First-principles data

DFT (LDA) predicts that Al3 As1 P2 [P3m1] (+1.12% shear strain between [11-20] and [1-100]) has a harmonic mean of the directional hole effective masses of 0.355 m_0, an energy relative to the unstrained structure of 0.418 meV per atom and a shear stress τ of 0.576 GPa.